Computed values

Pd₃Ta₂S₈ [P3̄m1] by r2SCAN+D3(BJ) → ρ 4.995 g cm⁻³, mean nearest-neighbour distance 2.287 Å, lattice constant a 7.209 Å, c-axis lattice parameter 6.926 Å, Ta-site bond length averaged over the 4 nearest neighbours 2.274 Å
Ba₃Ni₂O₅ [Immm] by r2SCAN → ρ 6.394 g cm⁻³, mean nearest-neighbour distance 2.148 Å, lattice constant a 3.879 Å, lattice constant b 3.955 Å, c-axis lattice parameter 20.63 Å, Ni-site bond length averaged over the 4 nearest neighbours 1.937 Å
MgZnSiAl₂ [I4mm] by r2SCAN → ρ 3.237 g cm⁻³, mean nearest-neighbour distance 2.548 Å, lattice constant a 4.034 Å, c-axis lattice parameter 10.83 Å, Si-site bond length averaged over the 5 nearest neighbours 2.505 Å
ZrSeTe [P1] by r2SCAN+D3(BJ) → ρ 5.795 g cm⁻³, mean nearest-neighbour distance 2.751 Å, lattice constant a 7.555 Å, lattice constant b 7.656 Å, c-axis lattice parameter 7.761 Å
NbSi₇C₃Ge₅ [R3m] by r2SCAN → ρ 4.133 g cm⁻³, mean nearest-neighbour distance 2.128 Å, lattice constant a 3.620 Å, c-axis lattice parameter 73.17 Å, Nb-site bond length averaged over the 3 nearest neighbours 2.166 Å
SnW₃S₃Se₅ [P3m1] by r2SCAN+D3(BJ) → ρ 7.786 g cm⁻³, mean nearest-neighbour distance 2.523 Å, lattice constant a 3.353 Å, c-axis lattice parameter 25.44 Å, Sn-site bond length averaged over the 6 nearest neighbours 2.532 Å
NbPtSe2Te2 [P-3m1] by r2SCAN+rVV10 → ρ 7.955 g cm⁻³, mean nearest-neighbour distance 2.657 Å, lattice constant a 3.711 Å, c-axis lattice parameter 12.27 Å, Nb-site bond length averaged over the 6 nearest neighbours 2.802 Å
Ca₃MgTe₄O₁₆ [C2] by r2SCAN → ρ 4.989 g cm⁻³, mean nearest-neighbour distance 1.952 Å, lattice constant a 10.14 Å, lattice constant b 11.54 Å, c-axis lattice parameter 6.988 Å, lattice parameter β (conventional cell) 132.1 °